AlCdGd3S7 [P6_3, #173] by r²SCAN and HSE06 -> largest thickness-shear coupling k² 3.0 %, thin-film piezo coefficient e31f (max.) 0.45 C m⁻², maximum piezoelectric energy-harvesting figure of merit (FOM) 1.4 GPa